First-principles data

oxygen on Pd(111) at +5% strain was studied in HSE06 (our DFT code), where its adsorption energy of oxygen at a coverage of 1/4 ML equals -1.54 eV and its ΔΦ at 1/4 ML equals 0.68 eV. oxygen on Ir(111) was studied in the mean of r2SCAN and BEEF-vdW, where its adsorption energy of oxygen at a coverage of 1/4 ML equals -1.59 eV, its ΔE_ads(O, 1/4 → 1/2 ML) equals -1.30 eV, its differential adsorption energy of oxygen on going from 1/2 to 1 monolayer equals -0.33 eV, its ΔΦ at 1/4 ML equals 0.24 eV, its ν_⊥(O) at 1/4 ML equals 487 cm⁻¹ and its energy cost of switching the first and second atomic layers with O on the surface equals 0.00 eV/atom. oxygen on Zr(0001) at -3% strain was studied in the mean of r2SCAN and BEEF-vdW, where its adsorption energy of oxygen at a coverage of 1/4 ML equals -5.85 eV, its ΔE_ads(O, 1/4 → 1/2 ML) equals -5.68 eV, its differential adsorption energy of oxygen on going from 1/2 to 1 monolayer equals -4.97 eV and its energy cost of switching the first and second atomic layers with O on the surface equals 0.00 eV/atom. Within the mean of r2SCAN and BEEF-vdW, O on Al/Rh/Al(111) (ε = +2%) is found to have an adsorption energy of oxygen at a coverage of 1/4 ML of -4.38 eV, a ΔE_ads(O, 1/4 → 1/2 ML) of -4.58 eV, a differential adsorption energy of oxygen on going from 1/2 to 1 monolayer of -5.30 eV, a ΔΦ at 1/4 ML of 0.31 eV, a ν_⊥(O) at 1/4 ML of 439 cm⁻¹ and an energy cost of switching the first and second atomic layers with O on the surface of 2.3 eV/atom. oxygen on a monolayer of Cu on Rh on Cu(111) at +2.7% strain was studied in the mean of r2SCAN and BEEF-vdW, where its adsorption energy of oxygen at a coverage of 1/4 ML equals -1.87 eV, its ΔE_ads(O, 1/4 → 1/2 ML) equals -0.45 eV and its energy cost of switching the first and second atomic layers with O on the surface equals -0.091 eV/atom. O/Ru(0001) (ε = -2.5%) was studied in PET-MAD (a learned potential), where its adsorption energy of oxygen at a coverage of 1/4 ML equals -3.44 eV, its ΔE_ads(O, 1/4 → 1/2 ML) equals -3.29 eV, its differential adsorption energy of oxygen on going from 1/2 to 1 monolayer equals -2.19 eV and its ν_⊥(O) at 1/4 ML equals 526 cm⁻¹. Within r2SCAN (VASP, free layers: 3, k points: 12, layers: 7), oxygen adsorbed on a single atomic layer of technetium on ruthenium (0001) subjected to +2% strain is found to have an adsorption energy of oxygen at a coverage of 1/4 ML of -3.95 eV, a ΔE_ads(O, 1/4 → 1/2 ML) of -3.63 eV and a differential adsorption energy of oxygen on going from 1/2 to 1 monolayer of -3.15 eV. Within BEEF-vdW (Quantum ESPRESSO, free layers: 2, k points: 12, layers: 4), oxygen on Ag(111) is found to have an adsorption energy of oxygen at a coverage of 1/4 ML of -0.26 eV and a ΔΦ at 1/4 ML of 1.26 eV. oxygen on a monolayer of Pd on Ru(0001) at +3% strain was studied in the mean of r2SCAN and BEEF-vdW, where its adsorption energy of oxygen at a coverage of 1/4 ML equals -0.83 eV, its ΔE_ads(O, 1/4 → 1/2 ML) equals -0.38 eV, its differential adsorption energy of oxygen on going from 1/2 to 1 monolayer equals 0.83 eV, its ΔΦ at 1/4 ML equals 0.92 eV, its ν_⊥(O) at 1/4 ML equals 426 cm⁻¹ and its energy cost of switching the first and second atomic layers with O on the surface equals -0.032 eV/atom. Within PET-MAD (a learned potential), oxygen chemisorbed on a one-atom-thick molybdenum overlayer on the (111) face of palladium is found to have an adsorption energy of oxygen at a coverage of 1/4 ML of -5.23 eV, a ΔE_ads(O, 1/4 → 1/2 ML) of -5.21 eV, a differential adsorption energy of oxygen on going from 1/2 to 1 monolayer of -4.56 eV and a ν_⊥(O) at 1/4 ML of 487 cm⁻¹. Within r2SCAN (our DFT code, free layers: 2, k points: 12, layers: 4), oxygen adsorbed on a single atomic layer of cobalt on copper (111) subjected to +3% strain is found to have an adsorption energy of oxygen at a coverage of 1/4 ML of -3.50 eV. O on Ir/Os/Ir(111) (ε = +1%) was studied in BEEF-vdW (Quantum ESPRESSO, free layers: 2, k points: 12, layers: 4), where its adsorption energy of oxygen at a coverage of 1/4 ML equals -1.44 eV and its ΔΦ at 1/4 ML equals 0.61 eV. Within r2SCAN (VASP, free layers: 2, k points: 24, layers: 4), oxygen on a monolayer of Pd on Pd on Pt(111) is found to have an adsorption energy of oxygen at a coverage of 1/4 ML of -1.47 eV. oxygen adsorbed on a single atomic layer of technetium on palladium (111) subjected to -3% strain was studied in PET-MAD (a learned potential), where its adsorption energy of oxygen at a coverage of 1/4 ML equals -4.47 eV, its ΔE_ads(O, 1/4 → 1/2 ML) equals -4.22 eV, its differential adsorption energy of oxygen on going from 1/2 to 1 monolayer equals -3.71 eV and its ν_⊥(O) at 1/4 ML equals 492 cm⁻¹. O/Al(1 ML)/Ag/Au(111) (ε = +2%) was studied in the mean of r2SCAN and BEEF-vdW, where its adsorption energy of oxygen at a coverage of 1/4 ML equals -4.44 eV, its ΔE_ads(O, 1/4 → 1/2 ML) equals -4.59 eV, its differential adsorption energy of oxygen on going from 1/2 to 1 monolayer equals -5.56 eV and its energy cost of switching the first and second atomic layers with O on the surface equals 1.8 eV/atom. O on Ag/Au/Ag(111) (ε = +0.5%) was studied in the mean of r2SCAN and BEEF-vdW, where its adsorption energy of oxygen at a coverage of 1/4 ML equals -0.48 eV and its energy cost of switching the first and second atomic layers with O on the surface equals 0.13 eV/atom.